First-principles data

Q: What does r²SCAN+rVV10 give for a surface Zr atom (bonded to 6 O, and to Cl of the adsorbate; 1.3 Å below the adsorbate-free surface's top heavy atom; one of 2 alike) beside intact adsorbed MoOCl4 on bare monoclinic ZrO2(-111) (coverage 0.75 per nm²) (remark: partly dissociated, with a bond stretched by over 18%)?
A: The shortest bond length Zr-O is 2.11 Å, the longest bond length Zr-O is 2.23 Å and the bond length Zr-Cl (to the adsorbate) is 2.68 Å.